| Compound | Space group | System | Method | Remark | Surface energy [J/m2] |
|---|---|---|---|---|---|
| NiSn3 | P63/m | (0001) surface, 4.0 Å film | TM | doubtful: it includes the strain energy of another functional's geometry | 0.8 |
| MgGa2Al2 (100) surface | I4/mmm, tetragonal | 10.3 Å film | rMS-RPBEl | doubtful: it includes the strain energy of another functional's geometry | 0.8 |
| TiRh3 | Pm-3m | (111) surface, 13.2 Å film | CHGNet 0.3.0 (machine-learned potential) | - | 1.3 |
| V4WRu (110) surface | P4/mmm, tetragonal | 8.4 Å film | PBEsol | - | 3.1 |
| HfNbAu | P4/nmm | (100) surface, 5.1 Å film | HSE06 | doubtful: it includes the strain energy of another functional's geometry | 2.1 |
| BaInP | Pnma | (100) surface, 15.2 Å film | r²SCAN | - | 0.8 |
| Ti2TaZn | P4/mmm | (110) surface, 6.8 Å film | BEEF-vdW | doubtful: it includes the strain energy of another functional's geometry | 2.0 |
| BaCa4Zn | P4/mmm | (110) surface, 10.8 Å film | LDA | doubtful: it includes the strain energy of another functional's geometry | 0.5 |
| Ti6MoCu (100) surface | I4/mmm, tetragonal | 4.3 Å film | HSE06 | doubtful: it includes the strain energy of another functional's geometry | 1.8 |
| Ir4Pt5 (100) surface | I4/mmm, tetragonal | 16.5 Å film | PET-OMat-S (machine-learned potential) | - | 2.1 |
| TiNb2C2 (110) surface | C2/c, monoclinic | 4.4 Å film | HSE06 | doubtful: it includes the strain energy of another functional's geometry | 3.1 |
| In6GaSn2 (100) surface | C2/m, monoclinic | 18.6 Å film | optB88-vdW | doubtful: it includes the strain energy of another functional's geometry | 0.5 |
| Pt3Ge2Si2 (001) surface | C2/m, monoclinic | 5.0 Å film | r2SCAN+SOC | doubtful: it includes the strain energy of another functional's geometry | 1.1 |
| PdNi5 (10-10) surface | P-62m, hexagonal | 3.8 Å film | PBEsol | - | 2.5 |
| CaRhSb2 (101) surface | P4/nmm, tetragonal | 7.9 Å film | HSE06 | doubtful: it includes the strain energy of another functional's geometry | 0.5 |
| V2TiMoO8 | Immm | (010) surface, 9.8 Å film | LDA | doubtful: it includes the strain energy of another functional's geometry | 1.1 |